{"formula": "scandium manganese aluminum silicide Sc3MnAl3Si2", "sg": "P-62m, no. 189", "xc": "PBEsol", "remark": "not the ground state", "DOS within ~0.2 eV of EF [states/eV per atom]": 0.618, "spin polarisation of the electronic states near the Fermi level [%]": -60.26, "GH [GPa]": 76.23, "Young's modulus (Voigt–Reuss–Hill average) [GPa]": 185.6, "c11 [GPa]": 194.2, "c12 [GPa]": 53.09}
{"formula": "potassium aluminum fluoride K2AlF6", "case": "(10-10) slab, slab thickness of about 10 Å, indexed in the ordered cell, K atoms nearest the surface replaced with Cs", "xc": "HSE12", "DOS within ~0.2 eV of EF [states/eV per atom]": 0.429}
{"formula": "Zr2Co2Au intermetallic", "sg": "P4/mbm, no. 127", "xc": "PBEsol", "DOS within ~0.2 eV of EF [states/eV per atom]": 0.988}
{"formula": "Pt2NiAg intermetallic", "sg": "R-3m, no. 166", "case": "(11-20) face, film 4.1 angstroms in thickness", "xc": "HISS", "remark": "doubtful: the run may have ended in a false, metastable or unconverged electronic or spin state", "DOS within ~0.2 eV of EF [states/eV per atom]": 0.253, "spin polarisation of the electronic states near the Fermi level [%]": -3.28, "largest local spin magnetic moment μ_spin [μB]": 1.344}
{"formula": "PdFeOTe", "sg": "P4/nmm, no. 129", "case": "(101) face, film 10.5 angstroms in thickness", "xc": "HSE06", "remark": "doubtful: the cells may differ in a second way, such as a distortion that only some of them made, so their differences needn't come from the stated change", "DOS within ~0.2 eV of EF [states/eV per atom]": 0.217, "spin polarisation of the electronic states near the Fermi level [%]": 6.25, "largest local spin magnetic moment μ_spin [μB]": 3.734}
{"formula": "Au5CuSn6 intermetallic", "sg": "P-31m, no. 162", "case": "(10-10) face, film 19.3 angstroms in thickness", "xc": "r2SCAN+SOC", "remark": "doubtful", "DOS within ~0.2 eV of EF [states/eV per atom]": 0.399}
{"formula": "NbW2Mo intermetallic", "sg": "Fm-3m, no. 225", "xc": "r2SCAN", "DOS within ~0.2 eV of EF [states/eV per atom]": 0.377, "average Fermi velocity [10⁵ m/s]": 8.045}
{"formula": "scandium platinum germanide ScPtGe", "sg": "Pnma, no. 62", "case": "(001) face, film 3.7 angstroms in thickness", "xc": "WC", "DOS within ~0.2 eV of EF [states/eV per atom]": 0.627}
{"formula": "Y5NiAu4 intermetallic", "sg": "P4/mmm, no. 123", "case": "(110) face, film 5.0 angstroms in thickness", "xc": "LDA", "DOS within ~0.2 eV of EF [states/eV per atom]": 0.957}
{"formula": "CaGa2Al2 intermetallic", "sg": "P4/nmm, no. 129", "case": "(100) face, film 6.4 angstroms in thickness", "xc": "WC", "DOS within ~0.2 eV of EF [states/eV per atom]": 0.487}
{"formula": "AuCu2In4", "sg": "C2/m", "case": "(100) surface, 3.6 Å film", "xc": "HSE06", "DOS within ~0.2 eV of EF [states/eV per atom]": 0.442}
{"formula": "Pt2ZnSi2", "sg": "C2/m", "case": "(110) surface, 16.5 Å film", "xc": "PBEsol", "DOS within ~0.2 eV of EF [states/eV per atom]": 0.272}